DFT results

Compound & Symmetry & Functional & Remark & Mixing enthalpy with respect to Pm-3m CsPbBr3 and Pm-3m CsPbCl3 [meV per atom] \\
\hline
CsPbBr2Cl & P4/mmm, No. 123 & PBEsol0 & doubtful: it includes the strain energy of another functional's geometry & 0.267 \\
CsPbBrCl2 perovskite & P4/mmm, No. 123 & WC & doubtful: it includes the strain energy of another functional's geometry & 2.362 \\
Cs2Pb2BrCl5 & I4/mmm, No. 139 & r2SCAN & doubtful: the cell and its end members may not have kept one structure & 1.659 \\